First-principles data

ScCl3 (space group R-3) (at 300 K) was studied in r2SCAN+rVV10, where its median free path (heat carriers) equals 17 nm, its median speed (heat carriers) equals 2.2 km/s and its median lifetime (heat carriers) equals 6.7 ps.
tetragonal TlInTe2 (space group I4/mcm) (at 300 K) was studied in r2SCAN+rVV10, where its median free path (heat carriers) equals 3.8 nm, its median speed (heat carriers) equals 1.2 km/s and its median lifetime (heat carriers) equals 3.3 ps.
Within r2SCAN+U, V2O3F (space group Amm2) (at 600 kelvin) is found to have a median free path (heat carriers) of 9.8 nm, a median speed (heat carriers) of 4.0 km/s and a median lifetime (heat carriers) of 2.2 ps.
CuZnP2O7 (space group P-1) (at 600 kelvin) was studied in r2SCAN meta-GGA, where its median free path (heat carriers) equals 11 nm, its median speed (heat carriers) equals 2.9 km/s and its median lifetime (heat carriers) equals 3.1 ps.
Within r2SCAN+rVV10, Tm(OH)2Cl (space group Pnma) (at 300 kelvin) is found to have a median free path (heat carriers) of 24 nm, a median speed (heat carriers) of 2.3 km/s and a median lifetime (heat carriers) of 9.4 ps.
SrTiTeO6 (space group P312) (at 600 K) was studied in r2SCAN meta-GGA, where its median free path (heat carriers) equals 12 nm, its median speed (heat carriers) equals 2.9 km/s and its median lifetime (heat carriers) equals 4.3 ps.
Within r2SCAN+rVV10, suredaite (PbSnS3) (at 300 kelvin) is found to have a median free path (heat carriers) of 20 nm, a median speed (heat carriers) of 1.7 km/s and a median lifetime (heat carriers) of 12 ps.
KDyS2 (space group R-3m) (at 300 kelvin) was studied in r2SCAN+rVV10, where its median free path (heat carriers) equals 26 nm, its median speed (heat carriers) equals 2.3 km/s and its median lifetime (heat carriers) equals 12 ps.
Within r2SCAN meta-GGA, KCuF3 (space group P4/mbm) (at 300 kelvin) is found to have a median free path (heat carriers) of 3.9 nm, a median speed (heat carriers) of 2.5 km/s and a median lifetime (heat carriers) of 1.6 ps.
Within r2SCAN meta-GGA, Co2Si (space group Pnma) (at 300 K) is found to have a median free path (heat carriers) of 24 nm, a median speed (heat carriers) of 3.4 km/s and a median lifetime (heat carriers) of 6.2 ps.
Within r2SCAN meta-GGA, stannite Cu2CdSnSe4 (space group I-42m) (at 300 K) is found to have a median free path (heat carriers) of 230 nm, a median speed (heat carriers) of 2.0 km/s and a median lifetime (heat carriers) of 110 ps.
Within r2SCAN meta-GGA, Ag2MnInS4 (space group I-4) (at 300 K) is found to have a median free path (heat carriers) of 60 nm, a median speed (heat carriers) of 1.7 km/s and a median lifetime (heat carriers) of 28 ps.
Within r2SCAN meta-GGA, MnCu7 (space group Fm-3m) (at 300 kelvin) is found to have a median free path (heat carriers) of 6.8 nm, a median speed (heat carriers) of 2.3 km/s and a median lifetime (heat carriers) of 3.2 ps.
Within r2SCAN meta-GGA, coesite (SiO2) (at 600 kelvin) is found to have a median free path (heat carriers) of 7.6 nm, a median speed (heat carriers) of 3.6 km/s and a median lifetime (heat carriers) of 2.4 ps.
MnAlCr2Se6 (space group R3) (at 300 K) was studied in r2SCAN meta-GGA, where its median free path (heat carriers) equals 37 nm, its median speed (heat carriers) equals 2.4 km/s and its median lifetime (heat carriers) equals 13 ps.
HfO2 (space group Pbca) (at 300 kelvin) was studied in r2SCAN meta-GGA, where its median free path (heat carriers) equals 41 nm, its median speed (heat carriers) equals 2.9 km/s and its median lifetime (heat carriers) equals 13 ps.